hexagonal La₂Fe₂I (lanthanum iron iodide) (space group P6₃/mmc, #194)
functional: r²SCAN+rVV10
n(La 5d) per atom summed over filled states: 2.3
E_F-referenced center of mass of the occupied La 5d partial DOS: -2.07 eV
n(La 4f) per atom summed over filled states: 0.2
E_F-referenced center of mass of the occupied La 4f partial DOS: -1.61 eV
n(Fe 3d) per atom summed over filled states: 6.8
E_F-referenced center of mass of the occupied Fe 3d partial DOS: -2.29 eV

cubic Cr-Rh-Ga compound CrRhGa₂ (space group Fm3̄m, #225)
functional: DFT (r2SCAN)
n(Cr 3d) per atom summed over filled states: 5.1
E_F-referenced center of mass of the occupied Cr 3d partial DOS: -2.60 eV
n(Rh 4d) per atom summed over filled states: 8.4
E_F-referenced center of mass of the occupied Rh 4d partial DOS: -3.29 eV
n(Ga 4s) per atom summed over filled states: 1.0
E_F-referenced center of mass of the occupied Ga 4s partial DOS: -7.96 eV

triclinic C₂₂H₄₀N₂O₄ (space group P1̄, #2)
functional: r²SCAN+rVV10
n(C 2p) per atom summed over filled states: 2.9
barycentre of the filled part of the C 2p band referenced to the valence band edge E_v: -3.74 eV
n(H 1s) per atom summed over filled states: 0.7
barycentre of the filled part of the H 1s band referenced to the valence band edge E_v: -4.04 eV
n(O 2p) per atom summed over filled states: 4.7
barycentre of the filled part of the O 2p band referenced to the valence band edge E_v: -3.02 eV

monoclinic La₄PdN (lanthanum palladium nitride) (space group C2/c, #15)
functional: DFT (r2SCAN)
n(N 2p) per atom summed over filled states: 3.9
E_F-referenced center of mass of the occupied N 2p partial DOS: -3.33 eV

KAg3VSe4 (space group P-43m)
functional: r²SCAN+rVV10
n(Se 4p) per atom summed over filled states: 4.8
E_F-referenced center of mass of the occupied Se 4p partial DOS: -3.43 eV

LaAlF6 (space group R-3m)
functional: DFT (r2SCAN)
n(La 5d) per atom summed over filled states: 0.8
barycentre of the filled part of the La 5d band referenced to the valence band edge E_v: -2.97 eV
n(La 4f) per atom summed over filled states: 0.2
barycentre of the filled part of the La 4f band referenced to the valence band edge E_v: -2.22 eV
n(Al 3p) per atom summed over filled states: 0.5
barycentre of the filled part of the Al 3p band referenced to the valence band edge E_v: -3.50 eV

La3AuIn2 (space group P4/mmm)
functional: DFT (r2SCAN)
n(La 5d) per atom summed over filled states: 2.2
E_F-referenced center of mass of the occupied La 5d partial DOS: -1.92 eV
n(La 4f) per atom summed over filled states: 0.1
E_F-referenced center of mass of the occupied La 4f partial DOS: -1.35 eV
n(Au 5d) per atom summed over filled states: 9.6
E_F-referenced center of mass of the occupied Au 5d partial DOS: -4.84 eV

tetragonal Y-Zn-Sn compound Y₂Zn₂Sn (space group P4/mbm, #127)
functional: DFT (r2SCAN)
n(Sn 5p) per atom summed over filled states: 3.5
E_F-referenced center of mass of the occupied Sn 5p partial DOS: -2.66 eV

K3CeY2Se6 (space group C2/m)
functional: r²SCAN+rVV10
n(K 3p) per atom summed over filled states: 6.0
barycentre of the filled part of the K 3p band referenced to the valence band edge E_v: -14.45 eV
n(Ce 5d) per atom summed over filled states: 1.7
n(Ce 4f) per atom summed over filled states: 1.2
barycentre of the filled part of the Ce 4f band referenced to the valence band edge E_v: -0.25 eV
n(Y 4d) per atom summed over filled states: 1.7

rhombohedral AcScGa₂O₆ (actinium scandium gallium oxide) (space group R3̄, #148)
functional: DFT (r2SCAN)
n(Ac 6d) per atom summed over filled states: 1.0
barycentre of the filled part of the Ac 6d band referenced to the valence band edge E_v: -2.34 eV
n(Ac 5f) per atom summed over filled states: 0.4
barycentre of the filled part of the Ac 5f band referenced to the valence band edge E_v: -1.77 eV
n(O 2p) per atom summed over filled states: 4.9
barycentre of the filled part of the O 2p band referenced to the valence band edge E_v: -1.64 eV

monoclinic CaUMo₄O₁₆ (calcium uranium molybdenum oxide) (space group P2/c, #13)
functional: DFT (r2SCAN)
n(U 6d) per atom summed over filled states: 1.6
barycentre of the filled part of the U 6d band referenced to the valence band edge E_v: -3.43 eV
n(U 5f) per atom summed over filled states: 2.5
barycentre of the filled part of the U 5f band referenced to the valence band edge E_v: -2.00 eV
n(Mo 4d) per atom summed over filled states: 3.3
barycentre of the filled part of the Mo 4d band referenced to the valence band edge E_v: -3.99 eV

monoclinic Cs₂RbKI₄ (cesium rubidium potassium iodide) (space group P2/m, #10)
functional: r²SCAN+rVV10
n(Cs 5p) per atom summed over filled states: 6.0
barycentre of the filled part of the Cs 5p band referenced to the valence band edge E_v: -6.90 eV
n(Rb 4p) per atom summed over filled states: 6.0
barycentre of the filled part of the Rb 4p band referenced to the valence band edge E_v: -9.30 eV
n(K 3p) per atom summed over filled states: 6.0
barycentre of the filled part of the K 3p band referenced to the valence band edge E_v: -12.29 eV